We ran PBEsol on rescaled r2SCAN geometries on Br at a vacancy trap site in Ta [#229] (equilibrium vacancies, 1 bar HBr + 1 bar H$_{2}$, compound formation excluded) (remark: not checked against measurements) and found that its log10 of the bromine solubility (atoms per host atom) at 100 °C is -35.9, its log10 of the bromine solubility (atoms per host atom) at 400 °C is -21.4 and its log10 of the bromine solubility (atoms per host atom) at 800 °C is -14.6.
We ran r2SCAN on a Br$_\text{i}$ center in TiAlN$_{2}$ [#141] (Br kicks out one N and occupies its site, Br$_{2}$ partial pressure of 1 bar, neglecting compound formation) (remark: not checked against measurements; the small cell strains the interstitial, raising its energy) and found that its log10 of the bromine solubility (atoms per host atom) at 100 °C is -140.8, its log10 of the bromine solubility (atoms per host atom) at 400 °C is -80.3 and its log10 of the bromine solubility (atoms per host atom) at 800 °C is -52.1.